First-principles data

Crystal	Space group	System	Functional	Remark	Result
MgO (magnesium oxide)	-	titanium atom occupying a magnesium lattice site neighboring the hydrogen interstitial, charge 0, spin 1/2, about Cs symmetry, nucleus: O with 6 Mg at 2.03 to 2.19 Å and 1 H at 2.04 Å, 3.65 Å from the atom with the most spin	HSE06	-	net p-electron spin within the atom's projector augmented-wave sphere -0.005 electrons
Al(C2H5)2Cl on Al/Ru-terminated RuAl(110)	-	-	optB88-vdW//rev-vdW-DF2	the same calculation in rev-vdW-DF2 missed its lab check on binding energies; some starts fell apart, so it may be short-lived	ΔG_ads (harmonic approximation, 200 °C, 10 Pa) -0.85 eV; ΔG_ads (harmonic approximation, 300 °C, 10 Pa) -0.55 eV; ΔG_ads (harmonic approximation, 400 °C, 10 Pa) -0.25 eV
surface reaction Al(C2H5)3Cl_ads → Al(C2H5)2Cl_ads + C2H5_ads on Ni2Al3(10-11), Al termination	-	-	harmonic transition-state theory on RPBE//rev-vdW-DF2	-	lg(k_fwd/s⁻¹) at 200 °C 9.5; lg(k_fwd/s⁻¹) at 300 °C 10.1; lg(k_fwd/s⁻¹) at 400 °C 10.5; common logarithm of the rate constant of the back reaction in s⁻¹ per site, at 300 °C and unit coverages 2.6
crystalline YF3	Pnma	etch reaction YF3(s) + 3 HCOOH(g) → Y(HCOO)3(g) + 3 HF(g)	RPBE//r2SCAN+rVV10	only r2SCAN+rVV10 has a lab check's verdict	overall reaction energy per atom removed 2.55 eV